Calculated properties

Formula, Space group, System, Method, Remark, Result
RuNi2Cu, P-6m2, "(11-20) surface, 6.4 Å film", SevenNet-l3i5 (machine-learned potential), -, surface energy 2.10 J/m²
tetragonal ordered Mg0.75Cd0.125Zn0.125S, P4/mmm, "neutral vacancy on the Mg sublattice (site 2 of 3), 32-atom cell", r²SCAN, "doubtful: the moment doesn't fit the electron count, so bands are partly filled on this k-mesh", net spin moment of the cell 1.687 μB; largest spin moment on one atom 0.176 μB
Mg4ZnIn5, P4/mmm, "(110) surface, 4.5 Å film", r²SCAN+SOC, doubtful, density of states within about 0.2 eV of the Fermi level 0.468 states/eV per atom
orthorhombic Hf3V2W4, Immm, -, PET-MAD-S 1.6 (machine-learned potential), -, transverse speed of sound in a polycrystal 2.099 km/s; elastic Debye temperature 271.2 K
NbSn3S8, -, "Zr atom occupying a Nb lattice site in a sheet, 1 in 4", r²SCAN, -, substitution energy -1.94 eV
tetragonal BaPbCl4, P4/mmm, "neutral vacancy on the Cl sublattice, 24-atom cell, from the pure elements", PET-OMat-S (machine-learned potential), -, formation energy 3.26 eV
chalcopyrite CuInTe2, -, "Pb atom occupying a Cu lattice site, 1 in 8", r²SCAN, "doubtful: the k-mesh, or the interpolation on it, may be too coarse", lattice constant a 6.367 Å; lattice constant c 12.59 Å
(110)-oriented tetragonal TiTaIr2 surface, P4/mmm, 10.2 Å film, r²SCAN, -, mean distance to the nearest neighbour 2.633 Å; distance between the film's outermost nuclei 8.796 Å; shortest distance between two atoms 2.516 Å
monoclinic In2Ga4BP7, Cm, "neutral vacancy on the P sublattice (site 5 of 7), 28-atom cell, from the pure elements", r²SCAN, -, formation energy 1.82 eV
tetragonal ordered IrIn0.2Al0.8, P4/mmm, "Cd atom occupying an In lattice site, 1 in 4", r²SCAN, -, density of states within about 0.4 eV of the Fermi level 0.213 states/eV per atom
tetragonal YNi12, I4/mmm, "neutral O at an interstitial site, 26-atom cell", r²SCAN, -, density of states within about 0.4 eV of the Fermi level 1.053 states/eV per atom; spin polarisation near the Fermi level -68.85 %; largest spin moment on one atom 0.756 μB
tetragonal BeCd4Te5, I-4, "Tl atom occupying a Cd lattice site, 1 in 12", PET-OMat-S+D3(BJ) (machine-learned potential), -, substitution energy 1.01 eV